Computed values

Calculations on holes in ordered BaTe0.5Se0.25S0.25 [No. 10] with HSE06+SOC yield a (PF/τ)_max (300 K) of 4.6 ×10¹⁰ W/(m K² s), a (PF/τ)_max (600 K) of 15 ×10¹⁰ W/(m K² s) and a (PF/τ)_max (900 K) of 26 ×10¹⁰ W/(m K² s).
With r²SCAN+SOC, we obtain for electron transport in ThCN [No. 12] a (PF/τ)_max (300 K) of 16 ×10¹⁰ W/(m K² s), a (PF/τ)_max (600 K) of 28 ×10¹⁰ W/(m K² s) and a (PF/τ)_max (900 K) of 40 ×10¹⁰ W/(m K² s).
Calculations on holes in TlSe-type In0.5Ga0.5Te with HSE06+SOC yield a peak τ-scaled power factor σS²/τ at 900 K under the constraint abs(S) ≥ 100 μV K⁻¹ of 15 ×10¹⁰ W/(m K² s).
Calculations on holes in HgCdO2 [R-3m] with r²SCAN+SOC (remark: The undoped crystal's own electrons and holes change the coefficient by 10 μV/K or more up to 10¹⁹ per cm³ at 900 K, and the second set's often at heavier doping and lower temperature too. Those values hang on the gap, and on giving electrons and holes the same relaxation time. r2SCAN usually makes a gap too narrow. HSE06 gives these bands a gap of 1.96 eV) yield a (PF/τ)_max (300 K) of 51 ×10¹⁰ W/(m K² s), a (PF/τ)_max (600 K) of 96 ×10¹⁰ W/(m K² s) and a (PF/τ)_max (900 K) of 130 ×10¹⁰ W/(m K² s).